Computed values

Q: What does revPBE give for monoclinic AlGaO3 [C2/m] (remark: doubtful: it includes the strain energy of another functional's geometry)?
A: The energy of mixing from Al2O3 and Ga2O3 in the C2/m structure is 19.71 meV/atom.

Q: What does DFT-PBEsol give for ordered Al0.5Ga1.5O3 [No. 8]?
A: The energy of mixing from Al2O3 and Ga2O3 in the C2/m structure is -3.953 meV/atom.